First-principles data

Cd₂Be₂S₃Se in R3m (uniaxially strained by -1.5% along [1-100]) was studied in r²SCAN, where its minimum optical phonon frequency ω_min at the Γ point (imaginary modes negative) equals 31.15 1/cm, its ε∞ (isotropic average) equals 5.474 and its static refractive index n(0) averaged over directions equals 2.340. Within MACE-MPA-0 (machine-learned potential), the Ru-Ni-Cu compound RuNi₂Cu in P-6m2 is found to have a minimum optical phonon frequency ω_min at the Γ point (imaginary modes negative) of 89.37 1/cm. TiPTe in Immm (cell parameters taken from TiPSe) was studied in PBEsol, where its minimum optical phonon frequency ω_min at the Γ point (imaginary modes negative) equals 139.2 1/cm. Within PET-OMat-S (machine-learned potential), Ca2YS3 in P-3m1 (-1.5% uniaxial strain along [0001]) is found to have a minimum optical phonon frequency ω_min at the Γ point (imaginary modes negative) of 117.7 1/cm. GaAlBP₃ in P3m1 (at a pressure of 8 GPa) was studied in r²SCAN, where its minimum optical phonon frequency ω_min at the Γ point (imaginary modes negative) equals 75.96 1/cm, its κl,avg (300 K) equals 42.60 W/m·K, its lattice thermal conductivity perpendicular to the c axis at 300 K equals 48.38 W/m·K, its κL,c(300 K) equals 31.04 W/m·K and its isotropic average of the lattice thermal conductivity tensor at 300 K in the absence of isotopic disorder equals 44.30 W/m·K. the rubidium sodium arsenide RbNa₂As in Fm-3m was studied in SevenNet-l3i5 (machine-learned potential), where its minimum optical phonon frequency ω_min at the Γ point (imaginary modes negative) equals 74.13 1/cm. the nickel zirconium fluoride NiZrF₆ in Fm-3m (biaxially strained by +1.5% in the (001) plane, cell otherwise fixed) was studied in r²SCAN, where its minimum optical phonon frequency ω_min at the Γ point (imaginary modes negative) equals 43.06 1/cm. LiY₂AuO₂Te₂ in P-4m2 (+2.4% strain along [100], no Poisson relaxation) was studied in r²SCAN, where its minimum optical phonon frequency ω_min at the Γ point (imaginary modes negative) equals 23.35 1/cm. Within PBEsol, Sc8Zr2ZnIn in I4/mmm is found to have a minimum optical phonon frequency ω_min at the Γ point (imaginary modes negative) of 70.76 1/cm. Within PBEsol, Cs2HgClBr3 in Immm is found to have a minimum optical phonon frequency ω_min at the Γ point (imaginary modes negative) of 29.07 1/cm, an ε∞ (isotropic average) of 3.800 and a static refractive index n(0) averaged over directions of 1.950. lanthanum(II) bromide (LaBr₂) in R3m was studied in r2SCAN+D3(BJ), where its minimum optical phonon frequency ω_min at the Γ point (imaginary modes negative) equals 79.16 1/cm. the magnesium titanium oxide Mg₆TiO₈ in Fm-3m (+1.5% strain along [001], no Poisson relaxation) was studied in PBEsol, where its minimum optical phonon frequency ω_min at the Γ point (imaginary modes negative) equals 181.6 1/cm. CsNaLi4AsP in Pmm2 was studied in r²SCAN, where its minimum optical phonon frequency ω_min at the Γ point (imaginary modes negative) equals 56.59 1/cm. Within LDA, the cobalt niobium silicide Co₂NbSi₂ in I4/mmm (biaxially strained by +2.4% in the (100) plane) is found to have a minimum optical phonon frequency ω_min at the Γ point (imaginary modes negative) of 146.0 1/cm. Within r²SCAN, the barium palladium hydride BaPdH₆ in R-3m is found to have a minimum optical phonon frequency ω_min at the Γ point (imaginary modes negative) of 80.41 1/cm. the Ba-Cu-Zn-Ga compound BaCuZnGa in R3m was studied in HSE06, where its minimum optical phonon frequency ω_min at the Γ point (imaginary modes negative) equals 57.81 1/cm.